DFT results

- near-interfacial V_O defect with one H atom added, a-Al2O3 on a-InGa3Zn2O8, 0.4 Å into the amorphous Al2O3 from interface 2: HISS (remark: one site in one model; includes a wider rearrangement of the stack; a lower structure may be missing; not checked against measurements) energy required to remove the H atom to a free atom, with the Fermi level at the CBM of amorphous InGa3Zn2O8 2.75 eV
- carbon substituting for silicon with added hydrogen close to the interface of SiO2 with the (0001) and (000-1) faces of 4H-SiC, 0.8 Å into the 4H-SiC from interface 1, the Si face, (0001), of 4H-SiC against SiO2: r2SCAN meta-GGA (remark: one site in one model; the passivant doesn't stay bonded at the defect; not checked against measurements) hydrogen binding energy (positive when bound, relative to the free atom) for a charge-conserving reaction at q = 0 2.70 eV, binding energy relative to an isolated H atom with the Fermi level at midgap of 4H-SiC (positive = bound) 2.70 eV
- near-interfacial V_In defect with one H atom added, a-Al2O3 on a-In3GaZn2O8, 2.3 Å into the amorphous In3GaZn2O8 from interface 1: r2SCAN meta-GGA (remark: one site in one model; the defect moves or rebonds away from this site; the passivant doesn't stay bonded at the defect; not checked against measurements) hydrogen binding energy (positive when bound, relative to the free atom) for a charge-conserving reaction at q = +1 4.82 eV
- In-site Ga complexed with added H near the boundary between amorphous Al2O3 and the (001) face of bixbyite In2O3, 3.7 Å into the bixbyite In2O3 from interface 1: HISS (remark: one site in one model; not checked against measurements) binding energy EB of H (free-atom reference, εF = E_VBM of cubic bixbyite In2O3, positive for exothermic binding) 5.72 eV, energy gain on capture of a neutral H atom from vacuum (Fermi level at the gap centre of In2O3 in the bixbyite structure, positive if exothermic) 3.95 eV, energy released on binding a free H atom with the Fermi level at the bottom of the conduction band of bixbyite In2O3 2.18 eV
- near-interfacial V_O defect with one H atom added, a-SiO2 on a-InGaZnO4, 6.4 Å into the amorphous InGaZnO4 from interface 1: HISS (remark: one site in one model; the passivant doesn't stay bonded at the defect; includes a wider rearrangement of the stack; an unsure charge correction; not checked against measurements) energy required to remove the H atom to a free atom, with the Fermi level at the CBM of amorphous InGaZnO4 2.78 eV
- near-interfacial V_O defect with one H atom added, a-HfO2 on a-InGaZn4O7, 0.1 Å into the amorphous InGaZn4O7 from interface 2: r2SCAN meta-GGA (remark: one site in one model; a lower structure may be missing; the passivant doesn't stay bonded at the defect; includes a wider rearrangement of the stack; its depth differs with its charge; not checked against measurements) hydrogen binding energy (positive when bound, relative to the free atom) for EF at the top of the valence band of amorphous InGaZn4O7 4.63 eV, hydrogen binding energy (positive when bound, relative to the free atom) for a midgap Fermi level in amorphous InGaZn4O7 3.97 eV, energy required to remove the H atom to a free atom, with the Fermi level at the CBM of amorphous InGaZn4O7 3.31 eV
- O DB (two Hf backbonds) + H near the a-HfO2/ML-WSe2 interface, 1.4 Å into the amorphous HfO2 from interface 2: HSE06+D3(BJ) (remark: one site in one model; a lower structure may be missing; not checked against measurements) binding energy (positive if bound) relative to a free H atom (Fermi level at the VBM of monolayer WSe2) 3.79 eV, binding energy (positive if bound) relative to a free H atom (Fermi level at mid-gap of monolayer WSe2) 2.92 eV, binding energy (positive if bound) relative to a free H atom (Fermi level at the CBM of monolayer WSe2) 2.04 eV
- near-interfacial V_In defect with one H atom added, a-HfO2 on a-In3GaZn2O8, 3.2 Å into the amorphous In3GaZn2O8 from interface 1: HSE06 hybrid DFT (remark: one site in one model; not checked against measurements) hydrogen binding energy (positive when bound, relative to the free atom) for a charge-conserving reaction at q = -1 3.99 eV, hydrogen binding energy (positive when bound, relative to the free atom) for a charge-conserving reaction at q = -2 5.07 eV, hydrogen binding energy (positive when bound, relative to the free atom) for a midgap Fermi level in amorphous In3GaZn2O8 4.63 eV, energy required to remove the H atom to a free atom, with the Fermi level at the CBM of amorphous In3GaZn2O8 4.18 eV